DFT results

DFT-r2SCAN predicts that NiSbF in #59 has a shear modulus G of 38.0 GPa, an elastic modulus (E) of 101 GPa, a Poisson's ratio (μ) of 0.33, a D_calc of 7.52 g cm⁻³, a bulk modulus of elasticity of 97.8 GPa and an A^U of 6.4.

DFT-r2SCAN predicts that Sc3Mg3Pt2 in #189 has a shear modulus G of 26.5 GPa, an elastic modulus (E) of 71.8 GPa, a Poisson's ratio (μ) of 0.36, a D_calc of 6.08 g cm⁻³, a bulk modulus of elasticity of 83.5 GPa and an A^U of 0.04.

DFT-r2SCAN gives Zr2RuPdSb2 in #122 a shear modulus G of 63.7 GPa, an elastic modulus (E) of 166 GPa, a Poisson's ratio (μ) of 0.30, a D_calc of 8.29 g cm⁻³, a bulk modulus of elasticity of 140 GPa and an A^U of 0.02.

DFT-r2SCAN gives Na5Ti2Si2O9(PO4) in P-1 a shear modulus G of 51.5 GPa, an elastic modulus (E) of 131 GPa, a Poisson's ratio (μ) of 0.27, a D_calc of 3.11 g cm⁻³, a bulk modulus of elasticity of 90.4 GPa and an A^U of 0.36. Experiment gives Na5Ti2Si2O9(PO4) (lomonosovite, P1) a density of 3.15 g/cm³.